Computed values

formula & space group & case & method & remark & result \\
\hline
silanol-terminated SiO2 (α-cristobalite, (101) face) with 4.9 single ≡Si–OH sites per nm² & - & O atom (in a molecule with no bond to the surface; bonded to C; accepting 2 H bonds from O) of intact adsorbed 2,2,6,6-tetramethyl-3,5-heptanedione (enol), coverage 0.61 per nm² & HSE06 ΔSCF on r2SCAN+rVV10 geometries & not checked against measurements & core-level O 1s binding-energy shift (relative to O bonded to C in gaseous Hthd) 0.79 eV \\
amorphous HfO2 film on amorphous Al2O3 & - & O atom (bonded to 3 Al at 1.73 to 1.89 Å; 1.8 Å from the defect's centre; 3.1 Å into the amorphous Al2O3 from the interface) at an O vacancy (charge +2; 1.9 Å into the amorphous Al2O3 from the interface) in a stack & PBEsol ΔSCF on HSE06 geometries & atoms' shifts narrowly missed their lab check; one small model of the interface; includes a wider rearrangement of the stack; the band offset between the layers probably has the wrong sign & O 1s chemical shift from the average binding energy in the bulk-like region of the amorphous HfO2 in the absence of the defect 1.37 eV; initial-state component of the O 1s binding-energy shift, referenced to the average peak position inside the pristine a-HfO2 0.38 eV; ΔBE(O 1s), final-state component, w.r.t. avg. BE inside defect-free a-HfO2 0.99 eV \\
Al2O3/In0.5Ga0.5As(001) stack (As-terminated substrate) & - & O atom (bonded to 3 Al at 1.76 to 1.88 Å; 4.9 Å into the amorphous Al2O3 from the interface) in a stack & HSE06 ΔSCF & atoms' shifts narrowly missed their lab check; one small model of the interface; the alloy is an ordered stand-in & O 1s BE shift (reference: mean peak position inside the amorphous Al2O3 film) -0.61 eV \\
Al2O3 on Ga-terminated GaAs(001) & - & O atom (bonded to 2 Al at 1.69 to 1.71 Å with an angle of 157°; 1.9 Å into the amorphous Al2O3 from the interface) in a stack & r2SCAN ΔSCF on HSE06 geometries & atoms' shifts narrowly missed their lab check; one small model of the interface & O 1s BE shift (reference: mean peak position inside the amorphous Al2O3 film) -2.13 eV \\
amorphous In-Ga-Zn oxide (In:Ga:Zn = 1:1:4) & - & O atom (neighbours Zn at 1.95 Å (which has 4 O), In at 2.11 Å (5 O), In at 2.18 Å (5 O), Zn at 2.21 Å (5 O); 2.82 Å from the defect) at an O vacancy (charge +2; the missing O was bonded to 1 In and 3 Zn; nearest metals Zn at 2.4 Å, Zn at 2.4 Å, Zn at 2.4 Å, In at 2.6 Å and Zn at 3.1 Å) & LAK ΔSCF on r2SCAN geometries & not checked against measurements; a learned potential made the glass; includes a lasting rearrangement of the glass; without the cell's charged background, about 0.2 eV higher per unit of positive charge & ΔEB(O 1s) with respect to the pristine-film O average 0.41 eV \\
bare Co(0001) surface & - & O atom (bonded to Mo, and to 3 Co of the surface) of intact adsorbed MoO2Cl2, coverage 1.19 per nm² & RPBE ΔSCF on r2SCAN+rVV10 geometries & not checked against measurements; partly dissociated, with a bond stretched by over 18%; at best metastable, as a reacted form is lower & O 1s BE shift (after adding the work function of the surface without adsorbates, reference: O attached to Mo in MoO2Cl2 vapor) -2.93 eV \\
Cu2O & Pn-3m, cubic & Va_O center, charge 0, atom: O with 4 Cu at 1.85 to 1.94 Å, 3.4 Å from the defect & HSE06 ΔSCF on r2SCAN geometries & such values missed their lab check & O 1s binding energy shift with respect to the pristine bulk -0.32 eV \\
amorphous HfO2 between TiN(001) electrodes & - & O atom (bonded to 1 Al at 1.86 Å and 2 Hf at 2.02 to 2.14 Å; bonded to the added Al; 2.1 Å into the amorphous HfO2 from the electrode's outer plane) at Al on Ti's site (0.3 Å outside the electrode's outer plane) in a stack & LAK ΔSCF on r2SCAN geometries & atoms' shifts narrowly missed their lab check; one small model of the interface; the stack has a lower, rebuilt form; the shift's zero is unsure by a few tenths of an eV & ΔEB(O 1s) relative to the mean EB 3 to 5.5 Å from the metal in amorphous HfO2 without the defect -0.26 eV \\
wurtzite ZnO & P63mc & Y on Zn's site, charge +1, atom: O with 4 Zn at 2.00 to 2.06 Å and 1 Y at 2.97 Å, 3.0 Å from the defect & HSE06 ΔSCF on r2SCAN geometries & such values missed their lab check & O 1s binding energy shift with respect to the pristine bulk 0.60 eV \\
clean NiAl(110) slab & - & O atom (bonded to H and O, and to Al of the surface) of intact adsorbed H2O2, coverage 1.08 per nm² & RPBE ΔSCF on r2SCAN+rVV10 geometries & not checked against measurements; at best metastable, as a reacted form is lower & O 1s XPS chemical shift with respect to O bonded to H and O in H2O2 gas, with the work function of the surface before adsorption added -3.01 eV \\
amorphous In-Ga-Zn oxide (In:Ga:Zn = 2:1:1) & - & O atom (neighbours Ga at 1.91 Å (which has 5 O), In at 2.08 Å (4 O), In at 2.25 Å (6 O), In at 2.43 Å (5 O); 3.39 Å from the defect) at an O vacancy holding one H (charge +1; as H on metal; the missing O was bonded to 3 In and 1 Zn; nearest metals In at 1.9 Å, In at 2.2 Å, In at 2.3 Å, Ga at 3.5 Å and Zn at 3.5 Å) & LAK ΔSCF on r2SCAN geometries & not checked against measurements; a learned potential made the glass; includes a lasting rearrangement of the glass; without the cell's charged background, about 0.2 eV higher per unit of positive charge & ΔEB(O 1s) with respect to the pristine-film O average 0.80 eV \\
amorphous InGaZnO4 with a low mass density of 4.75 g cm⁻³ & - & O atom (of a hydroxyl; neighbours Ga at 1.92 Å (which has 4 O), In at 2.15 Å (5 O); H at 0.973 Å; 0.97 Å from the defect) at interstitial H (charge +1; as a hydroxyl; nearest metals Ga at 2.6 Å, In at 2.8 Å, Ga at 2.9 Å, Zn at 3.0 Å and Zn at 3.4 Å) & HSE06 ΔSCF on r2SCAN geometries & a learned potential made the glass; without the cell's charged background, about 0.2 eV higher per unit of positive charge & ΔEB(O 1s) with respect to the pristine-film O average 2.01 eV \\